Simulation summary

AlScYZn in F-43m, No. 216 | SevenNet-0 (machine-learned potential) (remark: without LO-TO splitting) | top optical phonon 209 cm-1
Bi2Si2O7 in C2/m, No. 12 | GGA-PBEsol | volume 13.9 Å³/atom